amorphous In-Ga-Zn oxide (In:Ga:Zn = 2:3:1), O atom (bonded to 1 In, 2 Ga and 1 Zn at 1.86 to 2.33 Å), defect-free, quenched sample 7 by HSE06 on r2SCAN geometries (remark: such values missed their lab check; a learned potential made the glass) → ¹⁷O quadrupole coupling C_Q (eQV_zz/h) -3.14 MHz
bulk crystalline GaF3 (space group R-3c), etch reaction GaF3(s) + 3 Hdmae(g) → Ga(dmae)3(g) + 3 HF(g) (dmae = 2-dimethylaminoethoxide) by ωB97M-V//r2SCAN+rVV10 (remark: only r2SCAN+rVV10 has a lab check's verdict) → overall reaction energy, normalized per atom removed 1.94 eV
rutile GeO2 (P42/mnm) with H at 1.04% of the O positions and a dopant density of 7.5 × 10²⁰ /cm³, periodic charge-neutral doping, pristine r2SCAN lattice constants, SOC not included by r²SCAN (remark: the same calculation in HSE06 missed its lab check) → computed Δ(EC − EV) on doping for the host-like band edges 0.130 eV
O elimination from cyclo[CH(O)CHCHCHCHCH]* to give C6H6* and O* on the (100) facet of Ir by harmonic transition-state theory on RPBE//rev-vdW-DF2 → lg(k_fwd/s⁻¹) at 200 °C 10.5, lg(k_fwd/s⁻¹) at 300 °C 11.0, lg(k_fwd/s⁻¹) at 400 °C 11.3, log10(k_rev/s⁻¹) at 300 °C, per site at unit coverages -0.5